{"formula": "ZrPt₂", "sg": "Pnma", "xc": "r²SCAN", "Fermi-level density of states g(E_F) in the presence of SOC [per eV per atom]": 0.24, "cohesive energy E_c including the spin-orbit interaction [eV per atom]": 6.36}
{"formula": "Mg(CH₂N₅)₂·4H₂O", "sg": "P1̄", "xc": "r2SCAN+rVV10", "hole effective mass at 6 degrees from the crystallographic c direction [m_0]": 2.4, "effective mass of holes at 28° to the a-axis [m_0]": 16}
{"formula": "NiInPuO6", "sg": "P-31c", "xc": "HSE", "size of the largest magnetic moment inside any nickel atomic sphere [Bohr magnetons]": 1.70, "size of the largest magnetic moment inside any plutonium atomic sphere [Bohr magnetons]": 1.38, "size of the largest magnetic moment inside any oxygen atomic sphere [Bohr magnetons]": 0.14}
{"formula": "Y6Pt13Al4", "sg": "Im-3m", "xc": "r²SCAN", "Y 4d orbital occupancy per atom": 2.0, "mean energy of the filled yttrium 4d states measured from the Fermi level [eV]": -3.27, "Pt 5d orbital occupancy per atom": 9.0, "mean energy of the filled platinum 5d states measured from the Fermi level [eV]": -3.76, "Al 3p orbital occupancy per atom": 2.2, "mean energy of the filled aluminum 3p states measured from the Fermi level [eV]": -4.05}
{"formula": "Ca₂RhPd₃Sb₄", "sg": "P4̄m2", "xc": "r²SCAN", "E_form [eV per atom]": -0.73}
{"formula": "Ag₈Au₂Zn", "sg": "C2/m", "xc": "r²SCAN", "minimum Ag–Ag interatomic distance [Å]": 2.83, "first-neighbor distance r(Ag–Zn) [Å]": 2.84, "first-neighbor distance r(Ag–Au) [Å]": 2.88}
{"formula": "In₁₅Bi", "sg": "P6̄m2", "xc": "r²SCAN", "abs. cross section per particle volume (small sphere in water, 400–700 nm) [μm²/μm³]": 3.4, "abs. cross section per particle volume (small sphere in water, 700–1350 nm) [μm²/μm³]": 0.91}
{"formula": "TaRhGa", "sg": "P6̄m2", "xc": "r²SCAN", "average net Bader charge per Ta atom [e]": 1.16, "average net Bader charge per Rh atom [e]": -1.07, "average net Bader charge per Ga atom [e]": -0.09}